Simulation summary

crystal	space group	system	theory	remark	result
tetragonal copper dialuminide	I4/mcm, No. 140	free-standing 1 nm diameter [100] nanowire, Al22Cu11 per period, 33 atoms in total	RPBE on rescaled r²SCAN geometries	this method missed its lab check on elements' work functions; partly reconstructed from the ideal cut	WF 4.31 eV
hydroxyl-covered monoclinic HfO2(-111) with OH densities of 2.3 nm⁻² (terminal) and 2.3 nm⁻² (bridging)	-	Si atom (bonded to 2 H and Si, and to O of the surface) of intact adsorbed Si2H6, adsorption density 0.76 nm⁻²	r²SCAN ΔSCF on r²SCAN+rVV10 geometries	its lab check passed, but had no case like this	E_B(Si 2p3/2) (adsorbate-free surface E_vac = 0, calibrated to one experimental line) 105.72 eV
non-crystalline InGaZnO4 formed by cooling at 270 kelvin per picosecond	-	Zn atom (bonded to 5 O; 3.81 Å from the defect) at an O vacancy holding one H (charge +1; as H on metal; the missing O was bonded to 2 In and 2 Ga; nearest metals Ga at 1.8 Å, In at 2.1 Å, Ga at 2.3 Å, In at 2.5 Å and In at 3.6 Å)	DFT (r2SCAN)	not checked against measurements; a learned potential made the glass; without the cell's charged background, about 0.2 eV higher per unit of positive charge; with the core hole its sign may differ	initial-state Zn 1s core-level binding energy shift relative to the Zn average in the defect-free film 0.20 eV; Zn 1s binding energy shift without final-state effects, relative to the same atom in the absence of the defect 0.31 eV
removal of one chlorine atom from an isolated PF2Cl molecule to leave PF2	-	-	PBE0-D3(BJ)//ωB97X-D3(BJ)	not checked against measurements	0 K bond dissociation energy 3.65 eV
Langmuir–Hinshelwood step NH* + O* → OH* + N* on Al/Sc-terminated Al3Sc(111)	-	-	optB88-vdW//rev-vdW-DF2	the same calculation in rev-vdW-DF2 missed its lab check	barrier height from the separately adsorbed reactants 1.71 eV
Re(0001) bearing 3.8 terrace Br per nm²	-	etch step *ReBr2 + *Br → ReBr3(g) (the Re is an adatom, and takes Br from the terrace), in-plane supercell area: 1.05 nm2	r²SCAN+rVV10	other bonds change too; the open-shell product is less sure	ZPE correction to the reaction energy with products fully separated -0.03 eV
clean (100) facet of the cubic polymorph of TaN (distorted structure)	-	surface Ta atom (bonded to 5 N, and to O of the adsorbate; 0.7 Å below the adsorbate-free surface's top heavy atom) beside intact adsorbed H2O, adsorption density 0.65 nm⁻²	r²SCAN ΔSCF on r²SCAN+rVV10 geometries	its lab check passed, but had no case like this; the thin slab distorts; the surface is metastable, as it has a lower form; the slab is probably too thin, so it may be 0.4 eV off; its calibration, in a metal, may not carry over; at best metastable, as a reacted form is lower	binding energy E_b of the tantalum 4f7/2 level with respect to the Fermi energy after calibration to one experimental line 23.92 eV
half-Heusler MgCuSb	F-43m, No. 216	after r2SCAN structural relaxation	r²SCAN + Boltzmann transport with a constant mean free path	this method missed its lab check; the bands' parts of the mean Hall coefficient nearly cancel, so unequal scattering could change even its sign	weak-field ordinary Hall coefficient at 295 K 4.31 ×10⁻¹⁰ m³/C
wurtzite zinc oxide	P6_3mc, No. 186	Cu_Zn–V_O complex, charge +2, spin 1/2, about Cs symmetry, nucleus: Zn with 4 O at 1.96 to 2.02 Å, 3.09 Å from the atom with the most spin, mean of 2 alike	r²SCAN on HSE06 geometries	-	⁶⁷Zn quadrupolar coupling constant C_Q 6.74 MHz; net unpaired spin inside the atomic Voronoi polyhedron 0.002 electrons
(30-31) twin boundary in WC-type WC	-	-	PBEsol + SOC + Landauer transport	the same calculation in r2SCAN missed its lab check on pure metals' clean boundaries	Sharvin-corrected specific resistance 16.4 fΩ m²; mean probability of electron backscattering at the interface 81.9 %; G/A (Landauer) 0.04998 ×10¹⁵ S/m²
Lu-substituted m-phase ZrO2 (P21/c) with a Lu cation fraction of 6.25% and a compensating O-vacancy fraction of 1.56%	-	fully relaxed, single Zr30Lu2O63 SQS	DFT (LDA)	not checked against measurements	calculated bandgap (counting any defect levels) 3.45 eV
an isolated pair of neutral He and Te atoms	-	lowest electronic state found, relative to the separate atoms	scalar-relativistic Hartree-Fock	not checked against measurements	pair potential V(r) at r = 1.4 Å 5.006 eV; pair potential V(r) at r = 1.5 Å 3.817 eV; pair potential V(r) at r = 1.6 Å 3.083 eV; pair potential V(r) at r = 1.8 Å 2.337 eV; pair potential V(r) at r = 2 Å 1.398 eV; pair potential V(r) at r = 2.2 Å 0.794 eV
antiparallel bilayer of PtSe2 on ZrS2 in AbC CbA stacking	-	sites labeled bottom to top, uppercase for anions and lowercase for cations, strained to the same lattice parameter	r²SCAN+rVV10	not checked against measurements	stacking energy with respect to AbC AcB 77.47 meV per unit cell; interlayer spacing d (between the facing atomic planes) 3.656 Å; ΔV (top vacuum − bottom vacuum) 176.8 mV
the reaction NHN* → NH* + N* on Ru(10-15)	-	-	harmonic transition-state theory on RPBE//rev-vdW-DF2	-	base-10 logarithm of the forward reaction rate constant in s⁻¹ at 200 °C 10.3; base-10 logarithm of the forward reaction rate constant in s⁻¹ at 300 °C 10.8; base-10 logarithm of the forward reaction rate constant in s⁻¹ at 400 °C 11.2; log10 of the reverse rate constant in s⁻¹ at 300 °C, per site at unit coverages -1.5
Al in fcc Ir (at the Σ5 (001) twist GB)	-	taking the place of iridium atoms, 1.35 solute atoms per square nanometre	PBEsol + Landauer transport	the same calculation in r2SCAN missed its lab check on pure metals' clean boundaries; may not be converged	Δγ_GB (specific resistance change from the clean GB) 0.042 fΩ m²; Sharvin-corrected specific resistance 0.643 fΩ m²; mean probability of electron backscattering at the interface 56.7 %; G/A (Landauer) 0.8831 ×10¹⁵ S/m²
Ni(CH3N(CH3)CHCH(CH3)O) on the Ni/Si-terminated NiSi(111) surface	-	-	rev-vdW-DF2	-	d(Ni_ads–Si_surf), shortest 2.20 Å; minimum Ni-Ni bond length between adsorbate and surface 2.68 Å; d(O_ads–Si_surf), shortest 1.68 Å; intra-adsorbate C–C bond length 1.53 Å; adsorbate C–O bond length 1.44 Å; adsorbate Ni–C bond length 1.95 Å
Si–O bond cleavage in Si(OH)F2-OSiH3 (a cluster model of SiO2) by HF together with H3O⁺ in aqueous solution	-	microsolvated by 3 additional H2O, c(preassociated etchant) = 1 mol/L, associative path	r²SCAN-D4/SMD//B3LYP-D4	this method missed its lab check	Gibbs free energy barrier at 25 °C (largest rise from the reactants or any preceding minimum) 43.7 kJ mol⁻¹; per-bond log10 TST rate (rate in s⁻¹) for 1 M preassociated etchant at T = 25 °C 5.1
4H-silicon carbide	-	Nb_C center, 4H polytype, C k site, charge state +1, Nb relaxed off-site, free-carrier scattering neglected, defect concentration 1×10²⁰ cm⁻³, directionally averaged	r²SCAN + T-matrix and Boltzmann transport	this method missed its lab check on dopants that give free carriers; the defect's scattering is probably a little low	200 K lattice thermal conductivity 214 W/(m·K); 400 K lattice thermal conductivity 99.3 W/(m·K); 600 K lattice thermal conductivity 70.7 W/(m·K)
hexagonal Na2CdSn	P6_3/mmc, No. 194	after r2SCAN structural relaxation	HSE06 + Boltzmann transport with a constant mean free path	the same calculation in r2SCAN missed its lab check; its Fermi surface is small, so slight doping could change this greatly; so anisotropic that a polycrystal's value can lie far from the mean	low-field Hall coefficient R_0 for H ∥ a at T = 295 K -693 ×10⁻¹⁰ m³/C; weak-field ordinary Hall constant at 295 K for a c-axis field (positive if hole-like) 528 ×10⁻¹⁰ m³/C; ordinary Hall coefficient R_0 in the weak-field limit at 295 K, averaged over directions (negative for electron-like carriers) -286 ×10⁻¹⁰ m³/C
cubic platinum	Fm-3m, No. 225	free-standing 0.39 nm thick (100) film, 2 monolayers	DFT-PBEsol	this method missed its lab check on elements' work functions	WF 5.84 eV
ZrO2:Mg,Mo (3.12 and 3.12 cat%, respectively) in the monoclinic P21/c phase	-	fully relaxed, single Zr30MgMoO64 SQS	r²SCAN+rVV10	not checked against measurements	mean optical dielectric constant 4.98
amorphous WO3 with 4.1 OH/nm² (model of the native oxide on W)	-	reaction HfCp(NMe2)3 → Hf(C5H5)(NMe2)2* + NMe2* (HfCp(NMe2)3 = (cyclopentadienyl)tris(dimethylamido)hafnium), surface cell area 1.46 nm², p = 10 Pa	transition-state theory on r²SCAN+rVV10	this method missed its lab check on sticking probabilities; one patch of a glass that a learned potential made; the product can fall back, so it assumes a further step that takes 1 s; with estimated vibrations	log₁₀ of the net reaction rate per surface site (s⁻¹) at 150 °C, side reactions ignored -0.1; log₁₀ of the net reaction rate per surface site (s⁻¹) at 250 °C, side reactions ignored -1.9; log₁₀ of the net reaction rate per surface site (s⁻¹) at 350 °C, side reactions ignored -4.4; log₁₀ of the net reaction rate per surface site (s⁻¹) at 450 °C, side reactions ignored -6.2
orthorhombic Al3Ni	Pnma, No. 62	randomly placed Al atoms on Ni sites, 6.2 defects per 100 lattice sites, i.e. 25% of the Ni sublattice	r²SCAN on PBEsol geometries	many defects may have changed form on relaxing; a cell changed shape, which a film might not allow	DOS at E_F 0.28 states/(eV atom)
polar orthorhombic (Pca21) HfO2 with Ba on 6.25% of the cation sites and compensating vacancies on 3.12% of the O sites	-	stress-free, one quasi-random Hf30Ba2O62 cell, single domain, axis 1 the long one and 3 along the polarization as counted from fluorite	DFT (LDA)	not checked against measurements	elastic tensor component C11 380 GPa; elastic tensor component C22 339 GPa; elastic tensor component C33 347 GPa; elastic tensor component C23 114 GPa; elastic tensor component C13 119 GPa; elastic tensor component C12 144 GPa
Si(100)-(2×1), with one H on each dimer atom	-	band of the antisymmetric C-H stretch of CH2 bonded to C and Si (mixed with the antisymmetric C-H stretch of CH2 bonded to two C; one mode per cell) at the reacting site after the step Si-H* + Si(nPr)Cl3 → Si-Si(nPr)Cl2* + HCl, 1.2 nm² cell	rev-vdW-DF2	the product may have lower forms	average length of the stretching bonds 1.107 Å
amorphous 1:1:4 indium-gallium-zinc oxide	-	O atom (bonded to 1 In, 1 Ga and 1 Zn; 2.85 Å from the defect) at an O vacancy holding two H (charge 0; as two H on metals; the missing O was bonded to 1 In and 3 Zn; nearest metals Zn at 1.9 Å, Zn at 2.1 Å, Zn at 2.3 Å, In at 2.6 Å and Zn at 3.1 Å)	LAK on r²SCAN geometries	such values missed their lab check; a learned potential made the glass	¹⁷O C_Q 4.00 MHz
amorphous ternary oxide containing gallium and zinc in a mole ratio of 1 to 5	-	Zn atom (neighbours O at 1.97, 2.02 and 2.06 Å; H at 1.62 Å; nearest metal Zn at 2.69 Å; 1.62 Å from the defect) at interstitial H (charge -1; as H on metal; nearest metals Zn at 1.6 Å, Zn at 1.7 Å, Zn at 3.2 Å, Zn at 3.2 Å and Zn at 3.2 Å)	LAK on r²SCAN geometries	such values missed their lab check; a learned potential made the glass; usually not the lowest form at this charge	⁶⁷Zn NQCC (C_Q) -19.6 MHz; EFG tensor asymmetry 0.55
gas-phase reaction CH2NH → HCN + H2	-	-	PBE0-D3(BJ)	-	TS imaginary mode frequency (absolute value) 2325 cm⁻¹; d_TS(N-H), breaking bond 1.417 Å; d_TS(C-H), breaking bond 1.481 Å; d_TS(H–H) of the forming bond 1.081 Å
Si36N22C28H54 model of a-SiCN:H at 39 at% H	-	reaction Si-N + NH3 → Si-NH2 + H-N of one molecule with one Si-N bond, attack at Si bearing 1 N and 3 C, one 1.77 Å bond chosen as representative, leaving N attached to 3 Si with its other bonds 113° and 119° from it	PBE0-D3(BJ) on r²SCAN+rVV10 geometries	barely checked against measurements; the glass is a bond-switching model; probably about 0.2 eV too low, to judge by coupled cluster on molecules	TS energy (relative to the isolated molecule and bare glass) 1.87 eV; E_a (from the molecule's lowest state next to the bond) 2.30 eV
amorphous In-Ga-Zn oxide (In:Ga:Zn = 1:3:6)	-	O atom (bonded to 1 In, 1 Ga and 1 Zn; 3.74 Å from the defect) at interstitial H (charge -1; as H on metal; nearest metals Zn at 1.6 Å, Zn at 1.7 Å, Ga at 2.3 Å, Zn at 2.8 Å and In at 3.1 Å)	LAK on r²SCAN geometries	such values missed their lab check; a learned potential made the glass; usually not the lowest form at this charge	¹⁷O C_Q 5.03 MHz
pristine W(110)	-	reaction Ru(EtCp)2 → C14H17Ru* + H* (by C-H scission; Ru(EtCp)2 = bis(ethylcyclopentadienyl)ruthenium) at a full inhibitor layer of pyridine (bound by pyridine → C5H4N* + ½ H2; 4.7 per nm²), surface cell area 1.48 nm², p = 10 Pa	transition-state theory on r²SCAN+rVV10	not checked against measurements; the inhibitors move aside, over an unknown barrier; with estimated vibrations	Arrhenius parameter E_a for the rate constant from the adsorbed state at 250 °C 1.87 eV; log10(ν / s⁻¹) of the reaction out of the adsorbed state at 250 °C 12.6; log10 of the forward rate constant from the adsorbed state (s⁻¹) at 250 °C -5.4; log10(k_rev/s⁻¹) at 250 °C 5.5; log10 of the probability of reaction per gas-surface collision at 250 °C -17.3
rhombohedral Mg2Ni3P	R-3m, No. 166	-	r²SCAN + SOC	not checked against measurements	ballistic conductance per unit area across the (0001) plane 1.00 ×10¹⁵ S/m²; ballistic conductance per unit area across the (10-10) plane 0.540 ×10¹⁵ S/m²; ballistic conductance per unit area across the (11-20) plane 0.529 ×10¹⁵ S/m²; ballistic conductance per unit area across the (10-11) plane 0.587 ×10¹⁵ S/m²; average Sharvin conductance per unit area over all plane orientations 0.715 ×10¹⁵ S/m²